Simulation summary

Within PBEsol (partly with r²SCAN force constants) + T-matrix and Boltzmann transport, the P_C defect in 3C-SiC (F-43m) (charge +1, defect conc. 1E20 cm-3, w/o free-carrier scattering) (remark: the same calculation in r2SCAN missed its lab check on dopants that give free carriers; the defect's scattering is probably a little low) is found to have a mean phonon-defect scattering rate (2 THz) of 0.074 ns⁻¹, a mean phonon-defect scattering rate (3 THz) of 0.47 ns⁻¹, a mean phonon-defect scattering rate (4 THz) of 2.1 ns⁻¹, a mean phonon-defect scattering rate (6 THz) of 45 ns⁻¹, a mean phonon-defect scattering rate (8 THz) of 130 ns⁻¹ and a mean phonon-defect scattering rate (12 THz) of 52 ns⁻¹.
Within r²SCAN + T-matrix and Boltzmann transport, interstitial Ta in wurtzite AlN (P63mc) (charge +5, no free-carrier scattering, 1e20 defects/cm³) (remark: this method missed its lab check on dopants that give free carriers; the defect's scattering is probably a little low) is found to have a mean phonon-defect scattering rate (2 THz) of 16 ns⁻¹, a mean phonon-defect scattering rate (3 THz) of 290 ns⁻¹, a mean phonon-defect scattering rate (4 THz) of 180 ns⁻¹, a mean phonon-defect scattering rate (6 THz) of 210 ns⁻¹, a mean phonon-defect scattering rate (8 THz) of 280 ns⁻¹ and a mean phonon-defect scattering rate (12 THz) of 420 ns⁻¹.
Within r²SCAN + T-matrix and Boltzmann transport, the Sc_C defect in diamond (C) (charge +1, defect conc. 1E20 cm-3, w/o free-carrier scattering) (remark: this method missed its lab check on dopants that give free carriers; rough, as its electronic state depends on the k-points) is found to have a mean phonon-defect scattering rate (4 THz) of 260 ns⁻¹, a mean phonon-defect scattering rate (6 THz) of 14 ns⁻¹, a mean phonon-defect scattering rate (8 THz) of 260 ns⁻¹, a mean phonon-defect scattering rate (12 THz) of 120 ns⁻¹, a mean phonon-defect scattering rate (16 THz) of 170 ns⁻¹ and a mean phonon-defect scattering rate (24 THz) of 150 ns⁻¹.